{"formula": "rutile titanium dioxide", "sg": "P42/mnm", "case": "technetium on the titanium site (TcTi), charge -1, spin 1, about D2h symmetry, nucleus: Ti with 6 O at 1.92 to 1.98 Å, 3.6 Å from the atom with the most spin, mean of 4 alike", "xc": "PBEsol on HSE06 geometries", "remark": "hardly checked against measurements for such a metal; the orbital term is left out, and may be large", "dipolar hyperfine constant T for ⁴⁷Ti (A∥ = a_iso + 2T) [MHz]": 0.15}
{"formula": "scandium at the Σ7 (321)[-111] symmetric tilt grain boundary in body-centered cubic molybdenum", "case": "solute swapped for a Mo atom 2.0 Å from the plane of the boundary, one per 0.93 nm² of boundary area", "xc": "r2SCAN", "remark": "this method missed its lab check", "segregation energy ΔE_seg from a bulk Mo substitutional site (negative if bound) [eV]": 0.06}
{"formula": "ZrO2 with an amorphous structure", "case": "reaction Zr-O + H2S → Zr-SH + H-O of one molecule with one Zr-O bond, one Zr–O bond (2.23 Å, chosen for a low saddle-point energy), Zr under attack 6-fold coordinated by O, leaving O 4-fold by Zr at 96°, 100° and 121° to the bond", "xc": "r²SCAN+rVV10", "remark": "a learned potential made the glass; other bonds change too; the attacked bond doesn't fully break", "zero-point energy correction to the transition-state energy relative to the free gas and the empty glass [eV]": 0.04, "ΔZPE of reaction (vs. free molecule + bare glass) [eV]": 0.15}
{"formula": "iridium (Ir)", "sg": "Fm-3m", "case": "(111) cleavage with C occupying interstitial sites on the fracture plane, 3.91 C atoms/nm² (1 per 4 primitive surface cells), charge-neutral supercell, cleaved between atomic layers 2.22 Å apart", "xc": "RPBE on rescaled r²SCAN geometries", "remark": "not checked against measurements", "change in relaxed cleavage energy per carbon atom (energy of segregation from the crystal to the cleaved surface, negative means embrittlement) [eV]": -1.99, "relative change in relaxed W_sep vs. the pure crystal [%]": -29.4, "relaxed cleavage energy (sum over both faces) [J m-2]": 2.93}
{"formula": "Ge at the Mo(110)/TiN(111) coincidence interface with Ti-terminated TiN", "case": "0.98 nm² of interface per solute atom, surface cell ratio 14:13, relative rotation 0.8°, residual TiN strain 0.2% / -2.7%", "xc": "RPBE", "remark": "the same calculation in r2SCAN missed its lab check; an idealized interface, with no sites tried inside the TiN", "Rice-Wang change in cleavage work per impurity atom (negative when embrittling), impurity left on the TiN side of the cleaved interface [eV]": -0.43}
{"formula": "a-SiO2 at a surface coverage of 4.1 OH/nm²", "case": "reaction O-H* + O-Al(acac)2* → (O)2Al(acac)* + Hacac (later ligand exchange; following O-H* + Al(acac)3 → O-Al(acac)2* + Hacac; the grafted Al is bonded to one O of the surface), 1.45 nm² surface cell", "xc": "HSE06-D3(BJ)//r²SCAN+rVV10", "remark": "may be largely strain; one patch of a glass that a learned potential made", "theoretical energy gap of the reacted thin slab including surface states once any gaseous product has left [eV]": 4.67, "E_HOMO (slab, vs. vacuum, after reaction, any gas product removed) [eV]": -7.27, "position of the reacted slab's lowest empty electronic state relative to E_vac after release of any product gas [eV]": -2.60}
{"formula": "HZO (HfZrO4)", "sg": "Pc", "case": "magnesium–nitrogen defect pair (MgHf–NO), polar orthorhombic phase, Hf and Zr in alternate (001) planes, charge +2, spin 1/2, on the O site with 2 Hf and 1 Zr at a mean 2.11 Å, about C1 symmetry, nucleus: Hf with 6 O at 2.06 to 2.24 Å and 1 N at 2.31 Å, 2.31 Å from the atom with the most spin", "xc": "DD-PBE0 on HSE06 geometries", "integrated spin magnetization in the atom's Voronoi volume [electrons]": 0.005}
{"formula": "β-silicon nitride", "case": "boron–carbon defect pair (BSi–CN), N site surrounded by 3 Si atoms averaging 1.73 Å away, m_tot(q = +1) = 1 μB, m_tot(q = 0) = 0 μB", "xc": "HISS + one-dimensional multiphonon theory with HSE06 coupling", "remark": "the carrier changes its orbital on the way; from an extrapolated curve; such values missed their lab check badly, and real capture can be far faster", "hole capture cross section by direct multiphonon emission at room temperature for the defect in charge state 0 [cm²]": 7.6e-17}
{"formula": "a-InGaZnO (In:Ga:Zn = 3:1:1)", "case": "O atom (bonded to 1 In and 2 Ga; 3.97 Å from the defect) at an O vacancy (charge 0; the missing O was bonded to 1 In and 2 Ga; nearest metals In at 1.4 Å, Ga at 1.8 Å, Ga at 2.3 Å, In at 3.5 Å and In at 3.5 Å)", "xc": "LAK on r²SCAN geometries", "remark": "such values missed their lab check; a learned potential made the glass; it may ionize in a larger cell", "¹⁷O quadrupolar coupling constant C_Q [MHz]": 3.90}
{"formula": "gaseous GeMeCl2", "case": "name: dichloro(methyl)germanium", "xc": "binary-encounter-Bethe (BEB) theory on G0W0 levels//ωB97X-D3(BJ)", "remark": "not checked against measurements", "total electron impact ionisation cross-section at 70 eV [Å²]": 13.6, "total electron impact ionisation cross-section at 100 eV [Å²]": 12.8, "total electron impact ionisation cross-section at 200 eV [Å²]": 9.75, "total electron impact ionisation cross-section at 500 eV [Å²]": 5.51, "total electron impact ionisation cross-section at 1000 eV [Å²]": 3.29}
{"formula": "N2O adsorbed on Ru(0001) with a precoverage of 5.9 CH3 nm⁻²", "case": "1.02 nm² surface supercell", "xc": "r²SCAN+rVV10//rev-vdW-DF2", "remark": "the same calculation in rev-vdW-DF2 missed its lab check on clean surfaces", "adsorption energy (negative values indicate binding) [eV]": -1.19}
{"formula": "gas-phase proton-transfer reaction SiHCl2NH2 + NH3 → SiCl2(NH2)2 + H2", "xc": "ωB97M-V//ωB97X-D3(BJ)", "Eckart tunneling coefficient of the highest-lying transition state at 100 °C": 6.6, "Eckart tunneling coefficient of the highest-lying transition state at 200 °C": 2.8, "Eckart tunneling coefficient of the highest-lying transition state at 300 °C": 1.9, "Eckart tunneling coefficient of the highest-lying transition state at 400 °C": 1.6}